| formula | symmetry | case | theory | result |
|---|---|---|---|---|
| monoclinic HgCsBrI2 | P21/m | - | DFT-HSE06 | E_f -1.09 eV per atom |
| rhombohedral In4HgAs4Se | R3m | Pb_{In} center (site 2 of 4), 25% Pb doping | DFT-r2SCAN | lattice parameter along the a axis 4.374 Å; unit cell dimension c 54.41 Å; mean dopant-site bond length (CN = 4) 2.789 Å; relative change in volume per atom 4.645 % |
| monoclinic manganese cobalt aluminum silicide (Mn2Co4AlSi) | C2/m | - | DFT-HSE06 | density of states N(E) averaged over approximately E_F ± 0.4 eV 0.549 states/eV per atom; DOS spin polarization near E_F -36.30 %; highest spin magnetic moment among all atomic sites 3.531 μB |
| cubic Ca2NF | Fd-3m | - | PBEsol+D3(BJ) | electron effective mass m* 0.40 m_e |
| cubic intermetallic Mg3Pr | Fm-3m | - | DFT-r2SCAN | net magnetization 0.62 μ_B/atom |
| hexagonal Zr4GeC2As | P-6m2 | (11-20) face, film 6.7 angstroms in thickness | r²SCAN+D3(BJ) | density of states N(E) averaged over approximately E_F ± 0.2 eV 0.514 states/eV per atom |
| cubic W | Im-3m | Gd_{W} center, substitution level 1/32 | DFT-r2SCAN | DOS spin polarization near E_F -2.13 %; total magnetization of the cell 7.026 μB; highest spin magnetic moment among all atomic sites 7.066 μB |
| monoclinic intermetallic PtNi2Cu3 | Cm | (010) face, film 5.2 angstroms in thickness | vdW-DF-C09 | net magnetization 0.18 μ_B/atom |
| monoclinic hafnium niobium carbide (Hf2Nb3C5) | C2/m | - | r²SCAN+SOC | density of states N(E) averaged over approximately E_F ± 0.4 eV 0.280 states/eV per atom |
| PtPd2Ag3 | P-3m1 | neutral Ag vacancy, 36-atom cell, from the pure elements | DFT-r2SCAN | defect formation energy 1.28 eV |
| rhombohedral Ag3SbSe3 | R-3 | P_{Sb} center, substitution level 1/4 | HISS+SOC | calculated largest eigenvalue gap in the neighborhood of the Fermi level 1.241 eV; calculated energy separation between the highest filled and lowest empty states 1.241 eV |
| intermetallic Ir8Rh | - | (100)-oriented film, approximately 8 Å thick, {110} in cubic notation, with gold replacing the outermost iridium | DFT-r2SCAN | work function Φ 5.23 eV |